Formula & Space group & Case & Functional & Remark & Result \\
\hline
zirconium oxide ZrO2 & P42/nmc & substitutional Pt on the Zr site (Pt(Zr)) & HSE06 & spin-orbit coupling matters here, and is left out; less sure for a partly filled d or f shell; the host's gap may be too narrow & transition level above valence band (+3/0) 1.57 eV; transition level below conduction band (+3/0) 4.17 eV; transition level above valence band (0/-2) 3.02 eV; transition level below conduction band (0/-2) 2.72 eV; transition level above valence band (-2/-4) 4.25 eV; transition level below conduction band (-2/-4) 1.49 eV \\
H2O2/fluorinated m-HfO2(-111) (18.3 F nm⁻²) & - & coverage 0.76 × 10¹⁴ cm⁻², molecular state & rev-vdW-DF2//r2SCAN+rVV10 & not checked against measurements; the surface is metastable, as it has a lower form; a bond of the surface opens & adsorption energy (negative if bound) -0.88 eV \\
TiN (100), bare & - & reaction [C4H10O3P]* + Ru(PhEt)(Et-chd) → [C4H10O3P]Ru(PhEt)* + Et-chd (Ru(PhEt)(Et-chd) = (1-ethyl-1,4-cyclohexadiene)(ethylbenzene)ruthenium) at a full inhibitor layer of butylphosphonic acid (bound by BuPO3H2 → PC4H10O3* + ½ H2; 5.6 per nm²), in-plane cell area 1.78 nm² & rev-vdW-DF2//r2SCAN+rVV10 & not checked against measurements; from a constrained structure, not a true saddle & transition-state energy (relative to the separated reactants) 8.73 eV \\
oxygen-deficient tetragonal Hf0.25Zr0.75O2 (P42/nmc), 3.12% of O sites vacant with no charge compensation & - & stress-free, Zr24Hf8O62 SQS supercell, one configuration & HSE06 on r2SCAN+rVV10 geometries & the same calculation in r2SCAN+rVV10 missed its lab check & energy relative to the polar Pca21 phase 33.8 meV per formula unit \\